With ωB97M-V/SMD//B3LYP-D4 with no outer waters, we obtain for the aqueous [Ge(C₆H₄O₂)(OH)₄]²⁻ ion (octahedral, singlet, ligand bound by 2 phenolic O; ligand, in any protonation state: catecholate) a HOMO level of -7.272 eV, a LUMO energy (may be a diffuse state) of 0.904 eV, a ΔG_solv (implicit solvent) of -835.0 kJ/mol and a μ about the COM of 4.78 D.
Calculations on [Ru(HS)(H₂O)₅]²⁺ in aqueous solution (octahedral, doublet; ligand, in any protonation state: sulfide) with ωB97M-V/SMD//B3LYP-D4 with no outer waters yield a HOMO level of -9.108 eV, a LUMO energy (may be a diffuse state) of -1.415 eV, a ΔG_solv (implicit solvent) of -973.0 kJ/mol and a μ about the COM of 9.02 D.
Calculations on aqueous [Ru(NH3)6]³⁺ (octahedral, doublet) with ωB97M-V/SMD//B3LYP-D4 with no outer waters yield a HOMO level of -10.002 eV, a LUMO energy (may be a diffuse state) of -1.387 eV, a ΔG_solv (implicit solvent) of -1793.8 kJ/mol and a μ about the COM of 0.01 D.
With ωB97M-V/SMD//B3LYP-D4 with no outer waters, we obtain for [Ta(C₅HF₆O₂)(OH)₄]⁰(aq) (distorted octahedral, singlet, ligand bound by 2 carbonyl O; ligand, in any protonation state: hexafluoroacetylacetonate) a HOMO level of -9.797 eV, a LUMO energy (may be a diffuse state) of -0.672 eV, a ΔG_solv (implicit solvent) of -72.1 kJ/mol and a dipole magnitude of 4.23 D.
With ωB97M-V/SMD//B3LYP-D4 with no outer waters, we obtain for the [VOF₂(H₂O)₃]⁺ cation in water (distorted octahedral singlet complex) a HOMO level of -12.644 eV, a LUMO energy (may be a diffuse state) of -1.996 eV, a ΔG_solv (implicit solvent) of -405.7 kJ/mol and a μ about the COM of 15.43 D.
Calculations on the aqueous [NiF₃(OH)(H₂O)₂]²⁻ ion (distorted octahedral, triplet) with ωB97M-V/SMD//B3LYP-D4 with no outer waters (remark: a species may have a lower form) yield a HOMO level of -9.256 eV, a LUMO energy (may be a diffuse state) of 0.968 eV, a ΔG_solv (implicit solvent) of -896.9 kJ/mol and a μ about the COM of 4.15 D.
With ωB97M-V/SMD//B3LYP-D4 with no outer waters, we obtain for the aqueous [CrO₂F₄]²⁻ ion (octahedral, spin multiplicity 1) a HOMO level of -10.437 eV, a LUMO energy (may be a diffuse state) of -1.444 eV, a ΔG_solv (implicit solvent) of -892.9 kJ/mol and a μ about the COM of 5.09 D.
Calculations on the aqueous [NbOF₂(OH)₃]²⁻ ion (octahedral, spin multiplicity 1) with ωB97M-V/SMD//B3LYP-D4 with no outer waters yield a HOMO level of -9.987 eV, a LUMO energy (may be a diffuse state) of 0.928 eV, a ΔG_solv (implicit solvent) of -894.9 kJ/mol and a μ about the COM of 4.93 D.